First-principles data

In2GaAlO6 in #187, uniaxial [0001] strain of +1.5% / PBE / volume: 11.8 Å³/atom